DFT results

wolframite-type scandium tantalate (001) surface (space group P2/c), 7.7 Å film by GGA-PBEsol → electron affinity χ 3.35 eV
LiBiSeTe (space group Pmn21), (100) surface, 8.9 Å film by HSE06@PBE → electron affinity χ 4.12 eV
wurtzite mercury sulfide (11$\bar{2}$0) surface (space group P6$_{3}$mc), 4.2 Å film by rSCAN → electron affinity χ 4.12 eV
LiInBr2I2 (space group P2/m), sheet, 2 layers by DFT-LDA → electron affinity χ 5.18 eV
BaClBr (space group P4/nmm), (100) surface, 12.3 Å film by PBE0@PBE → electron affinity χ 1.84 eV
Bi1 Cl4 Li1 (space group C2/m), nanosheet, 2 layers by HSE06@PBE → electron affinity χ 4.31 eV
As1 P2 Sb1 (space group P1), nanosheet, 1 layer by PBE+D3 (remark: doubtful) → electron affinity χ 3.37 eV
W2MoS6 (space group Cm), sheet, 1 layer by GGA-PBE → electron affinity χ 3.95 eV
ordered W$_{0.5}$Mo$_{0.5}$O$_{3}$ (space group Pmn2$_{1}$), nanosheet, 1 layer by r2SCAN+rVV10 (remark: doubtful) → electron affinity χ 7.63 eV
monoclinic KO$_{3}$Cl (010) surface (space group P2$_{1}$/m), 11.2 Å film by HSE06@PBE → electron affinity χ 0.90 eV
ordered Mg$_{0.5}$Cd$_{0.5}$O (110) surface (space group P4/mmm), 9.2 Å film by PW91 → electron affinity χ 3.87 eV
beta-MgCl2 (space group P-3m1), sheet, 3 layers by DFT-LDA → electron affinity χ 3.30 eV